Calculated properties

compound; symmetry; case; functional; remark; result
alpha-quartz SiO2; P3221; P on Si's site next to a vacancy of Si, charge 0, spin 1/2, about C1 symmetry, nucleus: Si with 4 O at 1.60 to 1.69 Å, 2.44 Å from the atom with the most spin; PBEsol on HSE06 geometries; the isotropic part lacks core polarization; "isotropic ²⁹Si hyperfine coupling a 10.6 MHz; axial ²⁹Si hyperfine coupling b (A∥ = a + 2b) 0.87 MHz"
a-InGaZnO4 (cooling rate 270 K/ps); -; "H atom (of a hydroxyl; nearest O at 0.974 and 2.02 Å; its O has Ga at 2.02 Å (which has 5 O), Zn at 2.07 Å (5 O), In at 2.23 Å (5 O)) at interstitial H (charge +1; as a hydroxyl; nearest metals Zn at 2.6 Å, Ga at 2.7 Å, In at 2.7 Å, Zn at 2.7 Å and Zn at 2.8 Å)"; HSE06 on r2SCAN geometries; "such values missed their lab check, which had only other elements; a learned potential made the glass"; "quadrupole coupling C_Q of ²H 0.273 MHz; field-gradient asymmetry η 0.00"
hafnium orthosilicate; I4_1/amd; complex formed by hydrogen in an interstitial position and hydrogen in an interstitial position, charge -1, spin 1/2, about C2 symmetry, nucleus: O with 1 Si at 1.64 Å and 2 Hf at 2.12 to 2.31 Å, 1.98 Å from the atom with the most spin, mean of 2 alike; DD-PBE0 on HSE06 geometries; this charge is never the stable one; "isotropic ¹⁷O hyperfine coupling a -24.9 MHz; axial ¹⁷O hyperfine coupling b (A∥ = a + 2b) -8.61 MHz; net spin on the atom (in its Voronoi cell) 0.046 electrons"
isolated neutral Co–Te diatomic system; -; lowest electronic state found, unrestricted calculation; scalar-relativistic PBE0; unlike r2SCAN's; net number of unpaired spins (1.2 Å apart) 1
copper; Fm-3m; interstitial oxygen atom paired with a substitutional phosphorus atom on the copper site, supercell, N_sites = 108; RPBE on rescaled r2SCAN geometries; "not checked against measurements; only an order of magnitude, with no vibrational entropy"; "log10 of the equilibrium pairing constant (the pairs' concentration over the product of the lone atoms', all per host atom, in dilute solution at 100 °C) 8.3; log10 of the equilibrium pairing constant (the pairs' concentration over the product of the lone atoms', all per host atom, in dilute solution at 400 °C) 4.9"
amorphous In-Ga-Zn-O (In:Ga:Zn = 1:4:1); -; "Ga atom (neighbours O at 1.84, 1.87 and 1.87 Å; nearest metal In at 3.03 Å; 1.81 Å from the defect) with the most spin in its sphere at an O vacancy (charge +1; the missing O was bonded to 2 Ga and 1 Zn; nearest metals Ga at 1.8 Å, Ga at 1.9 Å, Zn at 2.2 Å, Zn at 3.6 Å and Zn at 3.7 Å)"; HSE06 on r2SCAN geometries; "a learned potential made the glass; this form is never the stable one in HSE06"; "net s spin on the atom (in its PAW sphere) 0.070 electrons; net p spin on the atom (in its PAW sphere) 0.086 electrons; net d spin on the atom (in its PAW sphere) 0.008 electrons"
gallium(III) arsenide; F-43m; pure shear stress on the (111) plane in the [11-2] direction; DFT-r2SCAN; this method missed its lab check; "ideal shear strength (first peak of the true stress) 6.37 GPa; ratio of the ideal strength to the shear modulus 0.164"
the Σ9 (5 5 11)/(1 1 13)[1-10] asymmetric tilt grain boundary in fcc Al; -; -; r2SCAN + Landauer transport; "this method missed its lab check; may depend on the cell's size"; "specific resistance 0.326 fΩ m²; mean electron reflection probability (incident from the (5 5 11) grain) 31.3 %; mean electron reflection probability (incident from the (1 1 13) grain) 32.6 %; Landauer conductance per area 0.9809 ×10¹⁵ S/m²"
amorphous Al2O3 with 7.2 F/nm²; -; reaction Al(NMe2)2* + F* + HNMe2(g) → Al(NMe2)3* + HF(g) at a top Al atom (originally bonded to 2 O and 2 F), lateral cell area of 1.11 nm²; RPBE//r2SCAN+rVV10; "not checked against measurements; a state may be metastable; one patch of a glass that a learned potential made; the surface is metastable, as it has a lower form"; reaction energy of the ligand's uptake 1.95 eV
SiCl4 adsorbed on graphite(0001); -; non-dissociative adsorption, θ = 0.77 nm⁻²; RPA@PBEsol//r2SCAN+rVV10; not checked against measurements; adsorption energy (negative if bound) -0.38 eV
Si(NH2)2F-NHSiH3 (solvent: water); -; before reaction begins at the bond denoted by the dash; B3LYP-D4/C-PCM; -; Si-N distance (bond to the leaving group) 1.715 Å
elemental silicon; -; substitutional platinum dopant, minimum-energy configuration at every charge state; DFT-r2SCAN; the spin is unsure; "relaxation volume (charge 0) -1.7 Å³; slope of the formation energy with tensile biaxial strain in the (001) plane (charge 0, minimum over orientations) -63 meV/%; slope of the formation energy with tensile biaxial strain in the (001) plane (charge 0, maximum over orientations) 165 meV/%; slope of the formation energy with tensile strain under uniaxial stress along [110] (charge 0, minimum over orientations) -38 meV/%; slope of the formation energy with tensile strain under uniaxial stress along [110] (charge 0, maximum over orientations) 77 meV/%"
cleavage of chlorine from surface-bound SiCl2OH, with SiClOH and Cl both staying adsorbed, on tetragonal WSi2(112) terminated by silicon; -; -; optB88-vdW//rev-vdW-DF2; not checked against measurements; reaction energy (each species adsorbed separately) -0.31 eV
F on O's site in amorphous In-Zn oxide (In:Zn = 5:1); -; Fermi level at the conduction band minimum, against ½F2 and ½O2; DFT-r2SCAN; "a learned potential made the glass; not checked against measurements; some sites trap no further electrons"; standard deviation over sites of the formation energy (charge +1) 0.22 eV
InAl7N8; Cm; Si on In's site, an ordered alloy, with the pure elements as reservoirs; DFT-HSE06; not checked against measurements; "formation energy with Fermi level in mid gap -3.68 eV; most stable charge with Fermi level in mid gap 1 e; formation energy with Fermi level at valence band top (charge +1) -5.95 eV"
perovskite SrTiO3 with 1 Sc for Ti and 1 Ta for Ti in 8 formula units; -; lowest arrangement found, stress-free, space group P1, pseudocubic axes a ≤ b ≤ c; r2SCAN+rVV10; "not checked against measurements; functionals give different space groups; omits the quantum motion that keeps real SrTiO3 non-polar; includes local shifts around the defects"; "mean polar displacement of Ti along a 0.025 Å; mean polar displacement of Ti along b 0.021 Å; mean polar displacement of Ti along c 0.088 Å"
ZrO2 with the monoclinic P21/c structure, Mg acceptors on 3.12% of the cation sublattice, O-site vacancies (1.56%) providing charge compensation; -; in-plane lattice fixed to the polar phase's (001) plane at 0% biaxial strain, most stable orientation of this phase, one Zr31MgO63 special quasirandom structure; DFT (LDA); not checked against measurements; theoretical band gap (counting any defect levels) 3.59 eV
tricarbonyl(2,3-dimethylbutadiene)ruthenium adsorbed on bare Co(0001); -; non-dissociative adsorption, θ = 0.68 nm⁻²; r2SCAN+rVV10; -; "deformation energy of the surface 0.30 eV; deformation energy of the adsorbate 2.69 eV; interaction energy of the deformed adsorbate and surface -5.81 eV; nonlocal dispersion term of the adsorption energy -1.05 eV"
gaseous CuC6H18NSi2, the monomer of Cu4(hmds)4; -; from the crystal with space group P2/c, 2 formula units per primitive cell; rev-vdW-DF2; -; dipole moment 2.25 D
the gas-phase abstraction RhCl3 + CH3 → RhCl2 + CH3Cl; -; -; PBE0-D3(BJ)//ωB97X-D3(BJ); "the same calculation in ωB97M-V missed its lab check on activation energies; a ground state's spin is unsure"; activation enthalpy at 298 K (from separated reactants, quartet path) -67.4 kJ/mol
amorphous HfO2 with 6.7 OH per nm²; -; "reaction O-H* + HfCp(NMe2)3 → O-Hf(C5H5)(NMe2)2* + HNMe2 (HfCp(NMe2)3 = (cyclopentadienyl)tris(dimethylamido)hafnium) at a full inhibitor layer of butyl(dimethylamino)dimethylsilane (bound by SiMe2(nBu)(NMe2) + H* → SiC6H15* + C2H7N; 2.5 per nm²), less one molecule per cell,, 1.19 nm² cell"; r2SCAN+rVV10; one patch of a glass that a learned potential made; "Bader charge of the reacting O atom at the transition state -1.34 e; Bader charge of the reacting H atom at the transition state 0.56 e; Bader charge of the reacting Hf atom at the transition state 2.44 e; Bader charge of the reacting N atom at the transition state -1.24 e"
amorphous In-Ga-Zn-O (In:Ga:Zn = 3:1:2); -; O atom (neighbours Zn at 2.02 Å (which has 4 O), Ga at 2.10 Å (5 O), In at 2.22 Å (6 O), In at 2.24 Å (6 O)), undefected host, quenched structure no. 2, broadening width 1 eV, energies corrected to reproduce the experimental peak in ZnO; LAK with a full core hole on r2SCAN geometries; "such values missed their lab check; a learned potential made the glass"; "onset of the O K-edge absorption (where the cross-section reaches 0.25 Mb) 531.82 eV; centroid of the O K-edge absorption (over 528 to 548 eV) 538.10 eV; peak energy of the O K-edge absorption (1st of 3 peaks) 533.4 eV; peak energy of the O K-edge absorption (2nd of 3 peaks) 537.1 eV; peak energy of the O K-edge absorption (3rd of 3 peaks) 540.6 eV"
isolated slab with 8 metal-atom layers built from bulk ferroelectric Pca21 ZrO2 in the (011) orientation; -; clean slab at +1.5% equibiaxial strain, polar axis along [001], surfaces named for the initial (as-cut) polarization direction; one-shot HSE06 on r2SCAN+rVV10 orbitals and geometries; not checked against measurements; energy of the equally strained crystal that it was cut from relative to the bulk monoclinic (P21/c) phase without strain 80.6 meV per cation
Ru(0001), with a quarter layer of O in hcp hollows (2×2); -; "surface Ru atom (bonded to H and 9 Ru; 1.2 Å below the adsorbate-free surface's top heavy atom; one of 2 alike) beside intact adsorbed trisilylamine, coverage 0.99 per nm²"; r2SCAN on r2SCAN+rVV10 geometries; at best metastable, as a reacted form is lower; "Bader charge of Ru (ground state) 0.01 e; Bader charge of Ru (with the core hole, counting its charge) -0.28 e"